crystal; symmetry; method; result
LaNi2Ga3; P6/mmm; r2SCAN; "states at the Fermi level per eV per atom of its element (La 5d) 0.61; states at the Fermi level per eV per atom of its element (La 4f) 0.082; states at the Fermi level per eV per atom of its element (Ni 3d) 0.63; states at the Fermi level per eV per atom of its element (Ga 4s) 0.024; states at the Fermi level per eV per atom of its element (Ga 4p) 0.36"
PtI2Cl2; Cmmm; r2SCAN+rVV10; "nearest neighbours (Pt–Cl) 2.34 Å; nearest neighbours (Pt–I) 2.67 Å"
KNa2AsO4; I-42m; r2SCAN; electron effective mass 0.47 electron masses
Ni6OF11; Pm; r2SCAN+U; "field gradient Vzz (O) 17.2 ×10²¹ V/m²; field gradient's asymmetry (O) 0.11; quadrupole coupling size (O) 10.6 MHz; highest NQR line (O) 3.18 MHz"
Ta5Te8; C2/m; r2SCAN+rVV10; states at Fermi level with spin-orbit coupling 0.40 per eV per atom
Hf4GaSi; P4/mcc; r2SCAN; states at the Fermi level 0.59 per eV per atom
TiAuGa2; Cmcm; r2SCAN; "electrons per atom (filled shells, Ti 3d) 3.0; band centre from the Fermi level (filled shells, Ti 3d) -1.79 eV; electrons per atom (filled shells, Au 5d) 9.5; band centre from the Fermi level (filled shells, Au 5d) -5.46 eV; electrons per atom (filled shells, Ga 4s) 1.2; band centre from the Fermi level (filled shells, Ga 4s) -7.11 eV"
FeRhPd6; P4/mmm; r2SCAN; "states at the Fermi level per eV per atom of its element (Fe 3d) 0.74; states at the Fermi level per eV per atom of its element (Rh 4d) 2.01; states at the Fermi level per eV per atom of its element (Pd 4d) 0.70"